crystal; space group; system; functional; remark; result
atomic F adsorbed on GaAs(100)-(2×2), ending in As-S pairs; -; θ = 0.78 nm⁻²; RPBE-D3//r2SCAN+rVV10; "not checked against measurements; a bond of the surface opens"; "E_ads (negative for stable adsorption) -3.05 eV; adsorption energy using one-half the total energy of free F₂ as the zero -2.07 eV"
gas-phase reaction SiEt(OMe)3 → SiH(OMe)3 + C2H4; -; -; transition-state theory on ωB97M(2)//PBE0-D3(BJ); not checked against measurements; "log10[k∞(200 °C)/s⁻¹] -27.0; log10[k∞(300 °C)/s⁻¹] -20.0; log10[k∞(400 °C)/s⁻¹] -15.1"
O vacancy with added H near the amorphous HfO₂/amorphous SiO₂ interface; -; distance from interface 1 into the amorphous HfO₂: 1.2 Å; HISS; "one site in one model; a nearby site is lower; a lower state of another sort isn't counted; a lower structure may be missing; the passivant doesn't stay bonded at the defect; includes a wider rearrangement of the stack; not checked against measurements"; passivation energy with respect to molecular H₂ for EF at midgap of amorphous HfO₂ (exothermic < 0) -0.92 eV
unimolecular gas-phase decomposition of Cd(OH)₂ to Cd(OH) + OH; -; -; CCSD(T)//ωB97X-D3(BJ); not checked against measurements; D_0 3.53 eV
wurtzite AlN; P63mc; P on N's site, neutral, 1e20 defects/cm³; PBEsol (partly with r2SCAN force constants) + T-matrix and Boltzmann transport; the same calculation in r2SCAN missed its lab check; "mean inverse phonon lifetime at 2 THz from defect-induced force-constant changes alone 0.32 ns⁻¹; mean inverse phonon lifetime at 3 THz from defect-induced force-constant changes alone 2.2 ns⁻¹; mean inverse phonon lifetime at 4 THz from defect-induced force-constant changes alone 10 ns⁻¹; mean inverse phonon lifetime at 6 THz from defect-induced force-constant changes alone 140 ns⁻¹; mean inverse phonon lifetime at 8 THz from defect-induced force-constant changes alone 95 ns⁻¹; mean inverse phonon lifetime at 12 THz from defect-induced force-constant changes alone 62 ns⁻¹"
SiO₂ on (001)-oriented Si₀.₇₅Ge₀.₂₅ strained to match the silicon lattice; -; "Si atom (bonded to 4 O at 1.62 to 1.63 Å; 4.1 Å into the amorphous SiO2 from the interface) in a stack"; HSE; "one small model of the interface; the alloy is an ordered stand-in"; q_Si (IAO, ground state) 1.86 e
TiO₂ (rutile); -; (100) film strained 50% of the way to the lattice of RuO2, space group Pnn2, the ideal rutile cell's axes; PBEsol on r2SCAN+rVV10 geometries; this method missed its lab check; "optical relative permittivity parallel to a 7.61; electronic dielectric constant ε∞ along b 7.54; electronic (ion-clamped) permittivity along c 8.63"
gas-phase reaction CuCl(thf) → CuCl + THF; -; thf: tetrahydrofuran; a collision-limit estimate on r2SCAN-D4//PBE0-D3(BJ); not checked against measurements; "common logarithm of an upper bound on the high-pressure-limit rate constant in s⁻¹ at 200 °C 0.5; common logarithm of an upper bound on the high-pressure-limit rate constant in s⁻¹ at 300 °C 3.4; common logarithm of an upper bound on the high-pressure-limit rate constant in s⁻¹ at 400 °C 5.5"